Computed values

Calculations on the initial uptake of tetrakis(tert-butoxo)hafnium after the inhibitor butanethiol (100 Pa; a layer with a one-molecule gap in each cell wherever it stays) on bare Cu(111) surface relative to amorphous HfO2 with 6.7 OH nm⁻² (precursor gas at 10 Pa) with transition-state theory on rev-vdW-DF2//r2SCAN+rVV10 (no better than guessing on published processes) (remark: this method missed its lab check on sticking probabilities; first steps on ideal surfaces, not a film's selectivity; one patch of a glass that a learned potential made; this approach missed its lab check on selectivity; uptake on Cu(111) may be too high; uptake on HfO2 is rough) yield a lg of the substrate-to-substrate uptake rate ratio, Cu(111) divided by HfO2, T = 150 °C of -24.6 and a lg of the substrate-to-substrate uptake rate ratio, Cu(111) divided by HfO2, T = 250 °C of -19.7.